[r2SCAN+rVV10] orthorhombic C10H8N2O5 in Ima2: N 2p PDOS per atom integrated over occupied states = 3.6, occupied N 2p band center relative to the valence band maximum = -6.89 eV